Calculated properties

According to PBEsol on rescaled r²SCAN geometries, the point defect B$_{\mathrm{i}}$ in Hf (P6$_{3}$/mmc) (p(B$_{2}$H$_{6}$) = p(H$_{2}$) = 1 bar, assuming no compound formation) (remark: the same calculation in r2SCAN missed its lab check on heats of solution; beyond the dilute limit, so only a formal value) has a log10 of the boron solubility (atoms per host atom) at 100 °C of 12.4, a log10 of the boron solubility (atoms per host atom) at 400 °C of 9.2 and a log10 of the boron solubility (atoms per host atom) at 800 °C of 7.8.
According to r²SCAN+rVV10 on rescaled r²SCAN geometries, interstitial B in Ti2AlN (P63/mmc) (under 1 bar each of B2H6 and H2, if no compound forms) (remark: not checked against measurements; beyond the dilute limit, so only a formal value) has a log10 of the boron solubility (atoms per host atom) at 400 °C of 0.6 and a log10 of the boron solubility (atoms per host atom) at 800 °C of 2.4.
At the r2SCAN level, interstitial B in Mo2C (Pbcn) (under 1 bar each of B2H6 and H2, if no compound forms) (remark: not checked against measurements; beyond the dilute limit, so only a formal value) shows a log10 of the boron solubility (atoms per host atom) at 400 °C of -0.1 and a log10 of the boron solubility (atoms per host atom) at 800 °C of 1.7.